Calculations on the N self-interstitial neighboring the N self-interstitial in wurtzite GaN (charge-state-specific ground-state geometry) with HSE06 hybrid DFT (remark: not checked against measurements) yield a relaxation volume (charge +1, Fermi level at the valence band top) of 19.6 Å³, a relaxation volume (charge +1, Fermi level at the conduction band bottom) of 25.7 Å³, a slope of the formation energy with tensile biaxial strain in the (001) plane (charge +1, Fermi level at the valence band top) of -586 meV/%, a slope of the formation energy with tensile strain under uniaxial stress along [100] (charge +1, Fermi level at the valence band top, minimum over orientations) of -282 meV/% and a slope of the formation energy with tensile strain under uniaxial stress along [100] (charge +1, Fermi level at the valence band top, maximum over orientations) of -39 meV/%.

Calculations on Ni vacancy diffusion along the Σ3(111)[1-10] symmetric tilt grain boundary in CsCl-type NiAl with DFT (PBEsol) (remark: not checked against measurements) yield a segregation energy from the same defect in bulk NiAl (negative if bound) of -0.19 eV.

Calculations on polar orthorhombic Hf0.5Zr0.5O2 (space group 29) with cation-site Sc at 6.25% and compensating O vacancies on 1.56% of the O sublattice (one Hf15Zr15Sc2O63 quasi-random supercell as a single-domain (001) film, equibiaxial strain of +3%, Voigt axes set with 1 on the long axis and 3 on the polarization vector counted from the fluorite structure) with DFT (PBEsol) (remark: not checked against measurements) yield a piezoelectric constant d33,f of a clamped film (along its normal) of -7.06 pm/V.

Calculations on wurtzite ZnO with Li on 16.7% of the cation sites and B on 16.7% of the cation sites (stress-free, one quasi-random Zn32Li8B8O48 cell) with r2SCAN+rVV10 (remark: not checked against measurements) yield a lattice constant a of 3.132 Å and a lattice constant c of 5.000 Å.

Calculations on an O atom (bonded to 2 Ga and 1 Zn; 3.67 Å from the defect) at an O vacancy holding one H (charge +1; as H on metal; the missing O was bonded to 3 Ga and 1 Zn; nearest metals Ga at 1.8 Å, Ga at 2.2 Å, Ga at 2.3 Å, Zn at 2.3 Å and Ga at 2.9 Å) in In-Ga-Zn oxide (amorphous, 1:3:2 metal atomic ratio) with HSE06 on r2SCAN geometries (remark: such values missed their lab check; a learned potential made the glass) yield a quadrupole coupling C_Q of ¹⁷O of 5.66 MHz.

Calculations on MoCp2 adsorbed on Mo/Si-terminated tetragonal MoSi2(110) with RPBE//rev-vdW-DF2 (remark: the same calculation in rev-vdW-DF2 missed its lab check) yield a formation energy (against Mo(s), CH4(g) and H2(g)) of 12.77 eV.

Calculations on anatase TiO2:S (1 S_O per 8 f.u.) (sp. gr. P1, zero external stress) with r2SCAN+rVV10 (remark: not checked against measurements) yield a shortest lattice constant of 3.778 Å, a middle lattice constant of 3.849 Å, a longest lattice constant of 9.660 Å, a volume per formula unit of 35.12 Å³ and a largest displacement from an ideal site of 0.81 Å.

With B2GP-PLYP-D3(BJ)//ωB97X-D3(BJ), we obtain for the gas-phase ion-pair dissociation e⁻ + SF2Br → SF2⁺ + Br⁻ + e⁻ (remark: not checked against measurements) a thermochemical threshold energy at 0 K of 7.24 eV.

Calculations on gaseous (SiCl3)2O (name: hexachlorodisiloxane) with ωB97M-V//ωB97X-D3(BJ) yield a Cl 3p share of the orbital emptied by vertical ionization of 100 % and a root-mean-square radius of the orbital emptied by vertical ionization of 3.0 Å.

Calculations on the reaction HfCp(NMe2)3 → Hf(NMe2)3* + C5H5* (HfCp(NMe2)3 = (cyclopentadienyl)tris(dimethylamido)hafnium) on Ru(0001), with a full layer of H in fcc hollows (1.01 nm² cell) with optB88-vdW//r2SCAN+rVV10 (remark: r2SCAN+rVV10 missed its lab check on barriers; a lower, reacted state exists; crowded by its periodic images) yield an activation barrier (from the adsorbed state) of 1.85 eV.

With r2SCAN with HSE06 band edges, we obtain for interstitial Ti in HfO2 [Pca21] (with the pure elements as reservoirs) (remark: a lower state may be missing; not checked against measurements) a formation energy with Fermi level in mid gap of 1.80 eV and a most stable charge with Fermi level in mid gap of 3 e.

With r2SCAN with a full core hole, we obtain for an O atom (of a hydroxyl; neighbours Zn at 2.01 Å (which has 4 O), In at 2.17 Å (5 O), Zn at 2.32 Å (5 O); H at 0.990 Å; 0.99 Å from the defect) at interstitial H (charge +1; as a hydroxyl; nearest metals Zn at 2.4 Å, Zn at 2.4 Å, In at 2.5 Å, Zn at 2.8 Å and In at 2.9 Å) in In-Ga-Zn oxide (amorphous, 5:1:6 metal atomic ratio) (broadening = 1 eV, energy calibrated to expt. ZnO peak) (remark: such values missed their lab check; a learned potential made the glass) an onset of the O K-edge absorption (where the cross-section reaches 0.25 Mb) of 533.19 eV, a centroid of the O K-edge absorption (over 528 to 548 eV) of 539.40 eV, a peak energy of the O K-edge absorption (1st of 3 peaks) of 537.3 eV, a peak energy of the O K-edge absorption (2nd of 3 peaks) of 539.6 eV and a peak energy of the O K-edge absorption (3rd of 3 peaks) of 544.9 eV.

Calculations on the reaction SiH3(NiPr2) → SiH2(NiPr2)* + H* (SiH3(NiPr2) = (diisopropylamino)silane) at a full inhibitor layer of (dimethylamino)trimethylsilane (bound by SiMe3(NMe2) → SiC5H14N* + ½ H2; 2.0 per nm²) on clean (110) facet of W (1.48 nm² supercell) with r2SCAN+rVV10 (remark: an unconfirmed saddle; the inhibitors move aside, over an unknown barrier) yield a reacting Si-H distance at the transition state of 2.15 Å, a reacting Si-W distance at the transition state of 2.42 Å and a reacting H-W distance at the transition state of 2.23 Å.

With PBE0-D3(BJ)//ωB97X-D3(BJ), we obtain for the gas-phase dissociative ionization e⁻ + Mo(NtBu)2(NMe2) → Mo(NtBu)2 + NMe2⁺ + 2 e⁻ (remark: not checked against measurements; a ground state's spin is unsure; the ion is taken intact, though it has a lower isomer) a thermochemical threshold energy at 0 K of 12.23 eV.

With DFT (PBEsol), we obtain for δ-Pd2Al3 [P-3m1] (r2SCAN structure) a product ρλ of resistivity and mean free path (constant mean free path, along a) of 12.6 ×10⁻¹⁶ Ω m², a product ρλ of resistivity and mean free path (constant mean free path, along c) of 18.6 ×10⁻¹⁶ Ω m² and a product ρλ of resistivity and mean free path (constant mean free path, from the conductivity's mean over directions) of 14.1 ×10⁻¹⁶ Ω m².

Calculations on an interstitial O2 molecule in amorphous In-Ga-Zn oxide (In:Ga:Zn = 1:1:4) (located by a void, where at net charge 0 it sits as triplet molecular O2, one end forming a 2.48 Å Zn–O bond and the other O free of metal bonds, electron chemical potential at the CBM, referred to gaseous O2) with r2SCAN meta-GGA (remark: a learned potential made the glass; not checked against measurements, and a related check on crystals missed; without dispersion; one site in one model) yield a formation energy (charge 0) of 0.53 eV, a formation energy (charge -1) of 0.19 eV and a formation energy (charge -2) of 0.02 eV.